We ran MACE-MPA-0 (machine-learned potential) on Co substituting for Pt in MgPtIn4 (I4/mcm) (1 in 4) and found that its ΔE_sub is 1.63 eV. When Rh substituting for Cu in CuCNS (P63mc) (1 in 8) is calculated with PBEsol, the ΔE_sub is 1.68 eV.